monoclinic Sr$_5$Si$_4$ (C2/m, No. 12), (010) facet, 9.6 Å thin film / PBEsol / near-Fermi-level density of states (DOS, window half-width ≈ 0.2 eV): 0.614 states/eV per atom
monoclinic La$_2$AgSi$_2$ (C2/m, No. 12), (010) facet, 8.9 Å thin film / r²SCAN / near-Fermi-level density of states (DOS, window half-width ≈ 0.2 eV): 0.764 states/eV per atom
orthorhombic Au$_6$Ag$_5$In (Immm, No. 71), (001) facet, 6.1 Å thin film / PBEsol / near-Fermi-level density of states (DOS, window half-width ≈ 0.2 eV): 0.357 states/eV per atom
Ti5In2Sn (I4/mmm) / LDA / near-Fermi-level density of states (DOS, window half-width ≈ 0.2 eV): 1.075 states/eV per atom